Crystal & Symmetry & Theory & Result \\
\hline
Mn₂FeWO₆ & P1, #1 & r2SCAN+U & bulk modulus 149 GPa \\
CaPb₃₁Se₃₂ & Pm3̄m, #221 & r2SCAN+rVV10 & volume 29 Å³/atom \\
Sc₅GeTe₅ (201̄) & C2/m, #12 & r2SCAN+rVV10 & surface energy 0.7 J/m2 \\
Ra₃WN₄ & Pbca, #61 & r²SCAN & bulk modulus 46 GPa \\
lead-tin yellow type I (Pb₂SnO₄) & P4₂/mbc, #135 & HSE06 & computed least direct gap 3.32 eV; density 8.01 g/cm³; energy above competing phases -18 meV/atom \\
Sc₄Pt₃Ga & R3m, #160 & r²SCAN & computed band gap 0.0 eV \\
LaNi₂PtB & Imma, #74 & r²SCAN & net moment 0.0 μB/atom \\
RbTlO (100) & C2/m, #12 & r2SCAN+rVV10 & semilocal electron affinity 2.00 eV; semilocal ionisation energy 3.54 eV \\
ScNi₃Zn₉ (001) & C2/m, #12 & RPBE & adsorption energy of OH by RPBE -0.38 eV; adsorption energy of Cl by RPBE -1.36 eV; adsorption energy of Cl less that of OH by RPBE -0.975 eV \\
In₂SeS₂ & Cc, #9 & r²SCAN & energy of formation -0.7 eV/atom \\
Ni₅InAl₂ & Cmmm, #65 & r²SCAN & mean energy of a set of vacancies 0.92 eV \\
Ta2NbC2 & C2/c & r²SCAN & energy of formation -0.6 eV/atom \\